First-principles data

DFT (r2SCAN) predicts that rhombohedral BaMgS2O8 in R-3 ((10-10)-plane biaxial strain: +2.4%) has a unit cell dimension c of 22.49 Å, a crystal density of 3.726 g cm⁻³, an average distance from each atom to its closest neighbor of 1.644 Å, a shortest Ba–X distance (X in the first shell) of 2.856 Å, a largest Ba–ligand distance in the first coordination shell of 3.146 Å and a lattice strain perpendicular to the (10-10) planes of -1.367 %.
mBJ gives ScInN2 in R-3m a directional harmonic mean hole mass ⟨1/m_h*⟩⁻¹ of 0.486 m_e.